First-principles data

* rhombohedral Hf3Cu3Sn3Sb(32-51) (No. 161): DFT-r2SCAN E_surf 1.21 J/m^2
* monoclinic PbGeS2(001) (No. 4): r2SCAN+rVV10 E_surf 0.29 J/m^2
* cubic Sc2OsTl(100) (No. 225), alternative slab cut: r2SCAN+rVV10 E_surf 1.87 J/m^2
* cubic Zr2ReCu(111) (No. 225): r2SCAN+rVV10 E_surf 2.19 J/m^2